DFT results

DFT-HSE06 run on Ag₂ZnAsSe₄ in I4̄ finished: theoretical band gap = 0.0 eV
HSE06+D3(BJ) run on Sb4S2SeTe3 in Cm, sheet, 1 layer finished: theoretical band gap = 1.3 eV